Simulation summary

HSE06@PBE predicts that Li2TaNbO6 [R3] (2 + 2 superlattice) has a calculated band gap E_g of 5.45 eV.
DFT (LDA) predicts that monoclinic Al1 S2 Se2 V1 [#10] (periodic 2/2 multilayer) (remark: doubtful: it includes the strain energy of another functional's geometry) has a ΔH_f of -0.86 eV atom⁻¹.
PET-MAD-S 1.6 (machine-learned potential) gives trigonal C1 W1 Zr1 [#156] a ΔH_f of -0.42 eV atom⁻¹.
DFT-PBE gives TiMoSiGe [P-6m2] (2 + 2 superlattice) a cell volume per atom of 15.6 A^3/atom.
DFT-PBEsol predicts that trigonal Mo1 S1 Se1 Ti1 [#156] has a ΔH_f of -0.84 eV atom⁻¹.
rev-vdW-DF2 gives a 2D sheet of Bi1 Ge1 Sb1 Se4 (remark: doubtful: the gap is so narrow that the bands may be crossed or inverted) a calculated smallest valence-to-conduction band gap at the same k-point of 0.421 eV.
LAK predicts that trigonal Mo1 S2 Te2 V1 [#156] has a magnetic moment per atom of 0.15 μB per atom.
PBE+D3 predicts that In3GaAl2As6 [P-4m2] has an electron band mass of 0.04 m_e.